compound; system; theory; remark; result
(31-43) twin boundary of TaN with the WC structure; -; r2SCAN + Landauer transport; "this method missed its lab check on pure metals' clean boundaries; a lower structure may exist; sensitive to the cell, as the crystal has few channels"; "RA product 82.9 fΩ m²; ⟨R⟩, average electron reflection probability 72.3 %; Landauer G/A 0.008724 ×10¹⁵ S/m²"
trilayer of hcp Ru(0001), an N-terminated B1 TaN(111) film 7 atomic planes thick, and hcp Ru(0001), listed bottom to top; listed from the bottom up, matched at 4:3:4 surface cells, strained by up to 0.3%, each crystal's close-packed rows turned from the last one's by 30° then 30°; LAK + Landauer transport; "the same calculation in r2SCAN missed its lab check on sharp joins of pure metals; an idealized interface; a form of nearly equal energy has another resistance; a layer is distorted or partly rebuilt"; "RA product 58.2 fΩ m²; ⟨R⟩, average electron reflection probability 99.0 %; Landauer G/A 0.01702 ×10¹⁵ S/m²"
fcc Rh(111) / melt-quenched W2N (≈ 10 Å) / fcc Rh(111) trilayer; the lowest in energy of 3 small samples, listed from the bottom up, close-packed rows parallel, the two leads aligned; LAK + Landauer transport; "the same calculation in r2SCAN missed its lab check on sharp joins of pure metals; a learned potential made the glass"; "RA product 2.89 fΩ m²; ⟨R⟩, average electron reflection probability 86.6 %; Landauer G/A 0.3000 ×10¹⁵ S/m²"
Σ85 (760)[001] symmetric tilt grain boundary in fcc Rh; -; PBEsol + Landauer transport; "the same calculation in r2SCAN missed its lab check; a lower structure may exist; may depend on the cell's size"; "RA product 0.116 fΩ m²; ⟨R⟩, average electron reflection probability 21.2 %; Landauer G/A 1.819 ×10¹⁵ S/m²"
hcp Ru(0001) / 4 atomic planes of hcp Ti(0001) / CsCl-type RuAl(110) junction; listed from the bottom up, matched at 12:10:6 surface cells, strained by up to 3.7%, each crystal's close-packed rows turned from the last one's by 27° then 21°; LAK + Landauer transport; "the same calculation in r2SCAN missed its lab check on sharp joins of pure metals; an idealized interface"; "RA product 3.15 fΩ m²; mean electron reflectance for upward incidence from the lower Ru 84.5 %; mean backscattering probability for electrons from the upper RuAl 80.6 %; Landauer G/A 0.2622 ×10¹⁵ S/m²"
the (31-43) twin boundary in WC-type WC; -; r2SCAN + Landauer transport; this method missed its lab check on pure metals' clean boundaries; "RA product 10.7 fΩ m²; ⟨R⟩, average electron reflection probability 74.5 %; Landauer G/A 0.06954 ×10¹⁵ S/m²"
bcc V(110)/W(110) bimetallic interface; listed from the bottom up, matched at 9:8 surface cells, strained by up to 0.1%, each crystal's close-packed rows turned from the last one's by 19°; LDA + Landauer transport; "the same calculation in r2SCAN missed its lab check; an idealized interface; its magnetic state is unsure"; "RA product 1.23 fΩ m²; mean electron reflectance for upward incidence from the lower V 76.8 %; electron reflection coefficient R (mean), top W side incidence 45.7 %; Landauer G/A 0.4993 ×10¹⁵ S/m²"
the bcc W(001) / 3.3 O atoms per nm² / bcc W(001) junction; listed from the bottom up, close-packed rows parallel; PBEsol + spin-orbit coupling + Landauer transport; "the same calculation in r2SCAN missed its lab check on sharp joins of pure metals; an idealized interface"; "RA product 0.671 fΩ m²; ⟨R⟩, average electron reflection probability 35.5 %; Landauer G/A 0.5286 ×10¹⁵ S/m²"